| Formula | Case | Theory | Remark | Result |
|---|---|---|---|---|
| wurtzite AlN | N self-interstitial adjacent to a N self-interstitial, charge -2, atom: Al with 5 N at 1.77 to 2.15 Å, 1.8 Å from the defect | PBEsol ΔSCF on r2SCAN geometries | such values missed their lab check, which had only other elements | Al 2p XPS chemical shift relative to the defect-free host -1.72 eV |
| alpha-Al2O3 | Nb-on-Al substitution, charge +2, atom: Al with 6 O at 1.81 to 2.06 Å, 2.8 Å from the defect | HSE06 ΔSCF on r2SCAN geometries | such values missed their lab check, which had only other elements | Al 2p XPS chemical shift relative to the defect-free host 1.04 eV |
| amorphous SiO2 capped with amorphous Al2O3 | Al atom (bonded to 4 O at 1.75 to 1.80 Å; 2.4 Å from the defect's centre; 4.2 Å into the amorphous Al2O3 from the interface) at an O vacancy (charge +2; 4.4 Å into the amorphous Al2O3 from the interface) in a stack | r2SCAN ΔSCF on HSE06 geometries | atoms' shifts narrowly missed their lab check; one small model of the interface; includes a wider rearrangement of the stack; the frozen core made Al's shifts 12% off in test molecules; not converged with the cell's size | ΔBE (Al 2p, same atom, with defect minus without) 2.17 eV |